Compound, Case, Theory, Remark, ΔBE(O 1s) relative to the O mean in the defect-free film [eV]
"InGaZnO4 (amorphous, low density, 5.53 g/cm³)", "O atom (neighbours Ga at 1.85 Å (which has 4 O), Zn at 2.06 Å (5 O), In at 2.18 Å (5 O); 1.74 Å from the defect) at an O vacancy (charge +2; the missing O was bonded to 2 In and 2 Zn; nearest metals In at 2.0 Å, Zn at 2.5 Å, In at 2.6 Å, Zn at 3.1 Å and Zn at 3.3 Å)", LAK ΔSCF on r²SCAN geometries, "not checked against measurements; a learned potential made the glass; includes a lasting rearrangement of the glass; without the cell's charged background, about 0.2 eV higher per unit of positive charge", 0.03